r2SCAN predicts that CaZnSn (10-10) (P6<sub>3</sub>mc) (outermost layer 2 Ca, subsurface ZnSn and, on the other side, outermost layer ZnSn, subsurface ZnSn) has a surface energy averaged over both terminations of 1.15 J m⁻² and a half the trace of the mean surface stress tensor (tensile positive) of 0.3 N/m.
r2SCAN with HSE06 band edges predicts that a Mo atom occupying a Zr lattice site in ZrO<sub>2</sub> (Pca2<sub>1</sub>) (in the growth limit that most favours this defect) has a formation energy for E<sub>F</sub> in the middle of the band gap of 0.89 eV.
r2SCAN+rVV10 gives PbTiO<sub>3</sub> (C2/m) an electron affinity of an isolated layer of 2.03 eV, a layer thickness z<sub>max</sub> − z<sub>min</sub> from atomic coordinates of 5.24 Å, a centre-to-centre layer separation in the crystal of 7.08 Å and a nearest atom-pair distance across the interlayer gap of 2.92 Å.
r2SCAN predicts that a neutral Si vacancy in Sn<sub>6</sub>SiO<sub>8</sub> (F-43m) (at the Si-rich extreme) (remark: Another defect let the crystal relax to a form that is 7 meV per atom lower, so the crystal is unstable at 0 K, and these numbers are for the undistorted form) has a formation enthalpy of 9.45 eV.
r2SCAN with HSE06 band edges gives a Eu atom occupying an In lattice site in CuMg<sub>2</sub>InS<sub>4</sub> (I-42m) (in the growth limit that most favours this defect) an E<sub>f</sub>(q = +1, E<sub>F</sub> = E<sub>VBM</sub>) of 1.63 eV, an E<sub>f</sub>(q = 0, E<sub>F</sub> = E<sub>VBM</sub>) of 1.40 eV and an E<sub>f</sub>(q = -1, E<sub>F</sub> = E<sub>VBM</sub>) of 2.98 eV.
r2SCAN with HSE06 band edges gives a Mg atom occupying a Ga lattice site in CaLaGa<sub>3</sub>S<sub>7</sub> (P2<sub>1</sub>) (Wyckoff position 2a (0.51, 0.15, 0.76)) a (0/-1) acceptor level above the valence band of 0.87 eV and a (0/-1) acceptor level below the conduction band of 2.46 eV.
r2SCAN gives the (001) surface of ZrGe2 (Cmcm) (ending in half a plane of ZrGe2 over ZrGe2) a γ<sub>surf</sub> of 1.26 J m⁻².
r2SCAN with HSE06 band edges gives interstitial W in zinc-blende GeSi (F-43m) a number of unpaired electrons in the +1 charge state of 1 and a number of unpaired electrons in the 0 charge state of 0.00.